## Ta3TeBr4Cl3 (P3m1)
r²SCAN+rVV10 shifted to the HSE06 gap results
RI (long-wavelength limit): 2.53
high-frequency dielectric constant: 6.40
RI at 589 nm: 2.38
optical birefringence (λ → ∞): 0.303
optical birefringence at 589 nm: 0.261
direct optical absorption onset E_onset at 1 μm⁻¹: 1.55 eV